First-principles data

compound  space group  case  theory  remark  result
Ta2N  P-31m  C migration by the interstitial mechanism, at rest C takes a site of N and pushes that atom out, in the fastest direction, within the (001) plane, under 1 bar each of CH4 and H2, as if the solution stayed dilute and no compound formed  RPBE + harmonic transition-state theory on rescaled r²SCAN geometries and vibrations  not checked against measurements; the lowest interstitial has a host atom off its site, which may take a high barrier to reach; in the undisturbed crystal it would dissolve less, bind to vacancies more strongly and perhaps move faster; reaching this path from the most stable site may cost more  log10 permeability in atoms/(m·s) at 100 °C -26.0
the reaction Rh(acac)(cod)* → Rh(CH3C(O)CHC(CH2)O)(cod)* + H* on Rh(111) precovered with 11.4 Al per nm²  -  1.57 nm² cell, acac: acetylacetonate, cod: 1,5-cyclooctadiene  RPBE//rev-vdW-DF2  the layer has a lower arrangement that the search missed; the surface itself rearranges; the search may have missed a lower arrangement of the layer; it binds differently on the clean surface  ΔE_a,app (covered − clean), with gas-phase reference states -1.41 eV
A-La2O3  -  Ni substituting for La, net spin 3 μB at charge 0 and 2 μB at charge -1  HSE  such values missed their lab check  ΔE_rel at q = 0, initial geometry q = -1 1.30 eV; Huang–Rhys factor S for relaxation in charge state 0 from the geometry of charge state -1 29; effective mode energy in charge state 0, one-dimensional 0/-1 configuration coordinate 41 meV; ΔE_rel at q = -1, initial geometry q = 0 1.35 eV; Huang–Rhys factor S for relaxation in charge state -1 from the geometry of charge state 0 33; effective mode energy in charge state -1, one-dimensional 0/-1 configuration coordinate 37 meV
bare AlN(10-10)  -  band of the C-H stretch of CH3 bonded to N (the 2nd highest in wavenumber of 6 such; 2 modes per cell) at the reacting site after the step Hf(NMe2)4 → Hf(NMe2)3* + NMe2*, 0.9 nm² cell  r²SCAN+rVV10  not checked against measurements; the product may have lower forms  integrated IR absorption intensity per cell, polarised along the surface normal 0.2 km/mol
substitutional Ta on the Sc site at the Σ5 (310)[001] symmetric tilt grain boundary in L1₂-ordered Al3Sc  -  substituting for Sc 2.2 Å from the boundary plane, one solute atom per 1.06 nm²  r²SCAN  not checked against measurements  E_seg vs. substitutional solute in bulk Al3Sc (E_seg < 0: segregation favored) -0.02 eV
a-InGaZnO (In:Ga:Zn = 10:1:1)  -  O atom (bonded to 4 In at 2.13 to 2.45 Å), defect-free, quenched sample 6  LAK on r²SCAN geometries  such values missed their lab check; a learned potential made the glass  ¹⁷O NMR quadrupolar coupling parameter C_Q 2.21 MHz
hydroxylated β-Ga2O3(010), with 5.8 terminal OH and 5.8 bridging OH per nm²  -  band of the bend of OH bonded to two Ga (mixed with the Ga-O stretch of OH bonded to Ga; the 6th highest in wavenumber of 6 such; 2 modes per cell), 1.4 nm² cell  GGA-PBEsol  not checked against measurements; rough, from few k-points  integrated IR absorption intensity per cell, summed over both in-plane polarisations 600 km/mol
amorphous In-Ga-Zn oxide (In:Ga:Zn = 2:3:1)  -  Ga atom (bonded to 4 O; 3.65 Å from the defect) at an O vacancy (charge +2; the missing O was bonded to 3 In and 1 Ga; nearest metals In at 2.4 Å, In at 2.4 Å, In at 2.5 Å, Ga at 2.6 Å and Ga at 2.6 Å)  LAK on r²SCAN geometries  such values missed their lab check; a learned potential made the glass; includes a lasting rearrangement of the glass  gallium-71 quadrupolar coupling C_Q 18.5 MHz
amorphous In-Ga-Zn oxide (In:Ga:Zn = 5:1:3)  -  O atom (bonded to 1 In, 1 Ga and 2 Zn at 1.98 to 2.16 Å), defect-free, quenched sample 5  LAK on r²SCAN geometries  such values missed their lab check; a learned potential made the glass  ¹⁷O NMR quadrupolar coupling parameter C_Q 2.21 MHz
vapor-phase ligand metathesis of RuF5 with GeH4 giving RuHF4 and GeH3F  -  -  PBE0-D3(BJ)//ωB97X-D3(BJ)  not checked against measurements  enthalpy of activation at 298 K relative to the separated reactants on the quartet path -38.9 kJ mol⁻¹
aqueous-phase conversion of [Sb(HO2)(OH)5]⁻ to [Sb(O2)(OH)5]²⁻ with release of H⁺  -  ligand, in any protonation state: peroxide  r²SCAN-D4/SMD//B3LYP-D4 with no outer waters and a literature proton hydration energy  the same calculation in ωB97M-V/SMD missed its lab check; the method's mean absolute error on like measurements is 4.0 log units  negative base-10 logarithm of the acid dissociation constant at 25 °C 18.5
Sn(NMe2)4 adsorbed on fluorinated rutile SnO2(110), with 4.7 terminal F and 4.7 bridging F per nm²  -  coverage 0.78 per nm², intact  RPBE-D3//r²SCAN+rVV10  not checked against measurements; the gap nearly closes, so it's sensitive to the cell and method; depends on the slab's thickness; at best metastable, as a reacted form is lower in r2SCAN+rVV10  binding energy to the surface (negative if bound) -1.97 eV
a shorted capacitor of polar (Pca21) HfO2 (001) between Si-ended WSi2(001) electrodes  -  8 cation planes thick, tetragonal WSi2 strained to fit the film, abrupt single-domain model, polarization counted from cubic fluorite, polarized from bottom to top, with one O moved from the film's outermost layer into the electrode at the top interface, one per 52 Å², neutral cell, planes counted from the interface that the polarization points away from  r²SCAN+rVV10  not checked against measurements  electronic density of states D(E_F) in cation layer 7 0.0049 per eV per cation; electronic density of states D(E_F) in cation layer 8 0.068 per eV per cation
atomic H adsorbed on Al-terminated θ-CuAl2(001) precovered with 2.2 dmap per nm²  -  1.83 nm² cell, dmap: 1-dimethylamino-2-propoxide  rev-vdW-DF2  this method missed its lab check on clean surfaces; the surface itself rearranges  formation energy E_f with respect to gaseous H2 -0.30 eV
amorphous SiO2 slab bearing 4.1 OH per square nanometer of surface  -  band of the bend of OH bonded to Si (mixed with the Si-O stretch of OH bonded to Si; motion of the slab's own bonds; the lower in wavenumber of 2 such; one mode per cell) at the reacting site after the step O-H* + Si(nPr)(OMe)3 → O-Si(OMe)3* + C3H8, 1.5 nm² cell  r²SCAN+rVV10  such values missed their lab check in r2SCAN+rVV10; one small patch, and a learned potential made the glass; the product may have lower forms  ω_harm 1064 cm⁻¹
F-terminated m-HfO2(-111) (18.3 F nm⁻²)  -  ligand transfer F* + PCl3 → Cl* + PFCl2, which hands Cl to a top Hf atom (originally bonded to 5 F and 3 O), 1.31 nm² cell  HSE06-D3(BJ)//r²SCAN+rVV10  r2SCAN+rVV10 missed its lab check on barriers; a lower path may exist; other bonds change too; the product has a lower form; the starting site has a lower form; the surface is metastable, as it has a lower form  E_a,overall (largest rise from any state to a later one, incl. desorption) 1.68 eV